According to r²SCAN+D3(BJ)-ATM, the (11-20) hexagonal ScSH surface (P-6m2) (film 8.7 angstroms in thickness) has a surface energy of 1.47 J/m2.
At the WC level, the (11-20) trigonal B3P2As surface (P3m1) (film 4.9 angstroms in thickness) (remark: doubtful: it includes the strain energy of another functional's geometry) shows a surface energy of 2.00 J/m2.